First-principles data

NiTa2O6 in #136, Ge_Ni center, 1-in-4 replacement by BEEF-vdW → total spin magnetic moment of the cell 5.999 Bohr magnetons, highest spin moment of any atom 1.582 Bohr magnetons
Pd2Hf3Si4 in #12 by r2SCAN → mean atomic volume 16.2 A^3/atom
Sc2TiNbGe2 in #115, (001) surface, thickness t = 22.0 Å by r²SCAN+SOC → DOS within ~0.2 eV of EF 0.654 states/eV per atom
Rh3Co4 in Imm2 by MACE-MPA-0 (machine-learned potential) → mean atomic volume 12.6 A^3/atom
Pt2PdAl in P4/mbm, Hg substituting for Al, 1 in 8 by rev-vdW-DF2 (remark: doubtful: it includes the strain energy of another functional's geometry) → energy of substitution 3.02 eV
SrBiAsO5 in #2, neutral Vac_As center, 32-atom host supercell, chemical potentials taken from the elemental phases by r2SCAN → E_form 8.20 eV
Tl2TiCl2Br4 in #12 by r2SCAN (remark: doubtful) → hole effective mass (harmonic mean over directions) 0.881 m0
Ca4IrO6 in #167, Mo_Ir center, 1-in-4 replacement by r²SCAN+rVV10 → total spin magnetic moment of the cell 1 Bohr magnetons, highest spin moment of any atom 0.313 Bohr magnetons